[BEEF-vdW] RuIrCo4 (space group C2/m): density of states within about 0.2 eV of the Fermi level = 1.379 states/eV per atom, spin polarisation near the Fermi level = -43.12 %, largest spin moment on one atom = 1.866 μB
[PBEsol] Cu2HPO4 (space group P1): energy of formation = -1.3 eV/atom
[PET-OMat-S+D3(BJ) (machine-learned potential)] hexagonal HI2La (space group P63/mmc): shear modulus (Hill average) = 16.83 GPa, Young's modulus (Hill average) = 41.55 GPa, elastic constant C11 = 73.68 GPa, elastic constant C12 = 20.90 GPa, elastic constant C13 = 7.49 GPa, elastic constant C33 = 35.43 GPa
[HSE06] cubic Be3PbS4 (space group P-43m): calculated band gap = 1.5 eV
[PBEsol] orthorhombic AlPd6Sb (space group Cmmm) (remark: doubtful: it relaxed to a cell whose proportions differ from the given one's by over 8%): density of states within about 0.4 eV of the Fermi level = 0.456 states/eV per atom, energy relative to the P4/mmm order = 6.787 meV/atom
[PBEsol] Mo2W5 (space group R-3m), on the lattice of Ta2W5: bulk modulus = 267 GPa
[PBEsol] rhombohedral ZnZrO3 (zinc zirconate) (space group R3c): lowest optical phonon at the zone centre (negative if imaginary) = 87.74 cm⁻¹
[PBEsol] tetragonal Hf3Y4 (space group I4/mmm): density = 8.059 g/cm³, mean distance to the nearest neighbour = 3.217 Å, lattice constant a = 3.283 Å, lattice constant c = 34.07 Å, mean distance from the Hf site to its 12 nearest neighbours = 3.242 Å